MnCoPd2Ni6 (C2, monoclinic)
functional: BEEF-vdW
remark: doubtful: it includes the strain energy of another functional's geometry
ΔH_mix relative to CoPdNi3 (Imm2) and MnPdNi3 (Imm2): -7.147 meV atom⁻¹